Calculated properties

## GeS₂ glass, reaction S-S + HCl → S-Cl + H-S of one molecule with one S-S bond, at one 2.06 Å bond picked for a low transition state, with the attacked S bonded to 1 S and 1 Ge, and the leaving S to 2 S at an angle of 107° to the bond, at the transition state
r2SCAN+rVV10 results
remark: a learned potential made the glass; the highest of 3 saddles; a higher saddle may lie on the way
imaginary frequency ν‡ with the rest of the glass network frozen: 463 cm⁻¹
S···S separation between the attacked centre and the departing atom: 2.08 Å
S–Cl distance (attacked atom to the molecule's Cl): 3.49 Å
distance between the Cl of the molecule and the transferred H: 2.21 Å
leaving S–transferred H separation: 1.39 Å

## hydrogenated a-SiCN containing 21 atom % H (Si₄₆N₃₂C₂₆H₂₈ supercell), reaction Si-N + HCl → Si-Cl + H-N of one molecule with one Si-N bond, at one 1.73 Å bond picked as typical, with the attacked Si bonded to 2 N and 2 C, and the leaving N to 3 Si at angles of 121° and 122° to the bond, at the transition state
r2SCAN+rVV10 results
remark: the glass is a bond-switching model; the attacked bond doesn't fully break
imaginary frequency ν‡ with the rest of the glass network frozen: 970 cm⁻¹
internuclear distance r between the attacked silicon and the leaving nitrogen: 1.79 Å
Si–Cl distance (attacked atom to the molecule's Cl): 3.00 Å
distance between the Cl of the molecule and the transferred H: 1.56 Å
leaving N–transferred H separation: 1.41 Å

## amorphous Zn2SiO4, reaction Zn-O + NH3 → Zn-NH2 + H-O of one molecule with one Zn-O bond, at one 3.35 Å bond picked for a low transition state, with the attacked Zn bonded to 3 O, and the leaving O to 1 Si and 2 Zn at angles of 65°, 113° and 139° to the bond, at the transition state
r2SCAN+rVV10 results
remark: a learned potential made the glass; other bonds change too; the attacked bond doesn't fully break
imaginary frequency ν‡ with the rest of the glass network frozen: 156 cm⁻¹
internuclear distance r between the attacked zinc and the leaving oxygen: 3.09 Å
Zn–N distance (attacked atom to the molecule's N): 1.95 Å
distance between the N of the molecule and the transferred H: 1.60 Å
leaving O–transferred H separation: 1.05 Å